DFT results

[PBEsol on HSE06 geometries] monoclinic HfO2 (P2_1/c, #14), (W_Hf + Mg_Hf) complex, q = -1, S = 1/2, approximately C1 symmetry: summed spin population Σρ(Hf) = 0.06 electrons, summed spin population Σρ(Mg) = 0.00 electrons, summed spin population Σρ(O) = 0.25 electrons, summed spin population Σρ(W) = 0.69 electrons
[r²SCAN on HSE06 geometries] zircon-type HfSiO4, La_Hf, q = +1, S = 1, approximate C1 symmetry (remark: the defect's images may have set the spin's place): summed spin population Σρ(Hf) = -0.04 electrons, summed spin population Σρ(La) = 0.01 electrons, summed spin population Σρ(O) = 2.06 electrons, summed spin population Σρ(Si) = -0.03 electrons
[PBEsol on HSE06 geometries] ordered Hf0.5Zr0.5O2 (Pc, #7), (Y_Zr + La_Hf) complex, polar o-phase, (001) planes stacked Hf/Zr/Hf/Zr, q = -1, spin state S = 1/2, local symmetry ~C1 (remark: this charge is never the stable one; the defect's images may have set the spin's place): summed spin population Σρ(Hf) = -0.02 electrons, summed spin population Σρ(La) = 0.01 electrons, summed spin population Σρ(O) = 1.02 electrons, summed spin population Σρ(Y) = 0.00 electrons, summed spin population Σρ(Zr) = -0.01 electrons
[PBEsol on HSE06 geometries] baddeleyite (ZrO2), (Y_Zr + Hf_Zr) complex, q = +1, S = 1, approximate C1 symmetry: summed spin population Σρ(Hf) = 0.00 electrons, summed spin population Σρ(O) = 2.06 electrons, summed spin population Σρ(Y) = -0.01 electrons, summed spin population Σρ(Zr) = -0.06 electrons
[r²SCAN on HSE06 geometries] α-quartz SiO2 (P3221), Hf on Si's site next to Zr on Si's site, charge +1, spin 1/2, about C1 symmetry: summed spin population Σρ(Hf) = -0.01 electrons, summed spin population Σρ(O) = 1.03 electrons, summed spin population Σρ(Si) = 0.00 electrons, summed spin population Σρ(Zr) = -0.02 electrons